First-principles data

| crystal | symmetry | system | method | result |
|---|---|---|---|---|
| Cd₂Au₂InSn | P4̄m2, #115 | - | revTPSS | computed band gap 0.00 eV |
| MnCo3PtNi3 | Pmm2 | Fe substituting for Pt, 1 in 4 | GGA-PBEsol | substitution energy -0.01 eV |
| Sc₄NiCu₃ | P4/mmm, #123 | neutral antisite Ni on the Cu sublattice (Ni_Cu) (site 2 of 2), 32-atom cell | r2SCAN+rVV10 | density of states within about 0.4 eV of the Fermi level 0.693 states/eV per atom |
| CaRhF₆ | R3̄, #148 | - | r²SCAN | lattice constant a 5.246 Å; lattice constant c 14.64 Å |